First-principles data

## MgCd2S3 (space group Cmc21), (100) surface, 6.1 Å film
HSEsol+SOC results
ionization energy: 6.88 eV

## ScBr$_3$, substitutional selenium impurity at the bromine site in a sheet, 4.17% Se
LDA results
ionization energy: 6.84 eV

## UNI (space group P4/nmm), sheet, 2 layers
HSE06+D3(BJ) results
ionization energy: 4.81 eV

## cubic Ca$_2$NH (space group Fd$\bar{3}$m), (110) slab, 8.8 Å film
HSE12s results
ionization energy: 2.71 eV

## monoclinic AuY$_2$P$_2$O (space group C2/m), (110) slab, 7.7 Å film
SG4 results
ionization energy: 3.36 eV

## CaOCl (space group C2/m), sheet, 1 layer
r2SCAN+D3(BJ) results
ionization energy: 7.70 eV

## orthorhombic CdRb$_2$FCl$_3$ (space group Immm), (010) slab, 12.9 Å film
PBEsol results
ionization energy: 6.18 eV

## monoclinic SnZrSe$_4$ (space group P2/c), 2D form, 2 layers
HSEsol results
remark: doubtful: this k-mesh is coarse for a metal
ionization energy: 6.59 eV

## BaZrWN4 (space group P21/m), (100) surface, 10.9 Å film
r2SCAN results
ionization energy: 4.86 eV

## 2H-CdI2 (space group P-3m1), sheet, 3 layers
LDA+SOC results
ionization energy: 6.05 eV

## orthorhombic ZnBeTe$_2$ (space group Pna2$_1$), (010) slab, 4.1 Å film
HSE12 results
ionization energy: 6.48 eV

## monoclinic ZrSrO$_3$ (space group C2/c), (001) slab, 11.1 Å film
rSCAN results
ionization energy: 5.57 eV

## triclinic InSe$_3$ (space group P1), 2D form, 2 layers
rVV10 results
remark: doubtful
ionization energy: 4.94 eV

## trigonal CoLiRb$_2$Cl$_6$ (space group P$\bar{3}$m1), (11$\bar{2}$0) slab, 6.8 Å film
HSE06 results
ionization energy: 7.44 eV

## monoclinic SnSr$_2$S$_3$ (space group C2/c), (001) slab, 7.9 Å film
r2SCAN+rVV10 results
ionization energy: 3.86 eV

## GeI2 (space group R-3m), sheet, 3 layers
HISS results
ionization energy: 6.48 eV

## rhombohedral Zn$_4$HgSe$_2$Te$_3$ (space group R3m), (11$\bar{2}$0) slab, 8.5 Å film
HISS results
ionization energy: 6.05 eV

## BaTeSe2 (space group C2/c), (001) surface, 10.8 Å film
HSE06 results
ionization energy: 5.35 eV

## rhombohedral Zr$_3$N$_4$ (space group R$\bar{3}$m), (11$\bar{2}$0) slab, 8.5 Å film
HLE16 results
ionization energy: 4.15 eV

## rhombohedral Al$_3$InP$_2$As$_2$ (space group R3m), (11$\bar{2}$0) slab, 10.0 Å film
vdW-DF-cx results
ionization energy: 5.47 eV

## Mg2MnGaN4 (space group Pmn21), (110) surface, 8.5 Å film
SCAN results
ionization energy: 3.97 eV

## Ga2SiS (space group I-42d), (110) surface, 11.7 Å film
r2SCAN+D3(BJ)-ATM results
ionization energy: 5.33 eV

## cubic TiCs$_2$F$_6$ (space group Fm$\bar{3}$m), (110) slab, 6.4 Å film
optB88-vdW results
ionization energy: 8.27 eV

## ScBi3S6 (space group P21/m), (001) surface, 11.0 Å film
optPBE-vdW results
ionization energy: 4.86 eV